Computed values

Task: estimate the MACE-MPA-0 (machine-learned potential) result for Sn2GeSi2 (C2/m).
Answer: θ_D^el 247.6 K

Task: estimate the r²SCAN result for a neutral vacant Se site in FeSeO₃F (P2₁/c) (calculated in a cell of 48 atoms) (remark: not the ground state).
Answer: net μ_spin per cell 40 Bohr magnetons and largest atomic spin magnetic moment 4.085 Bohr magnetons

Task: estimate the OFR2 result for TiCo4Au (F-43m) (remark: doubtful).
Answer: net magnetization 0.85 μB/atom

Task: estimate the N12 result for a neutral vacant Cu site (site 1 of 4) in MgCu₈In₃ (P3m1) (36-atom supercell, elemental reference states) (remark: doubtful: it includes the strain energy of another functional's geometry).
Answer: energy of formation 1.04 eV

Q: What does r²SCAN give for NaAg₃Al₂B₂S₈ (C2)?
A: The electron effective mass m* is 0.26 mₑ.

Q: What does r2SCAN+D3(BJ)-ATM give for LaPdAuSn2 (P21/m)?
A: The mean atomic volume is 23.2 Å³ per atom.

Task: estimate the r²SCAN result for a neutral vacant Rh site in YRhPt (Imma) (calculated in a cell of 36 atoms).
Answer: average nearest-neighbor outward relaxation at the defect site -0.049 Å and largest displacement of a host atom 0.070 Å

Task: estimate the PET-OMat-S (machine-learned potential) result for a substitutional Sr impurity at the Ba site in LiBaAs (P6̄m2) (1 of 8 replaced).
Answer: substitution energy 0.04 eV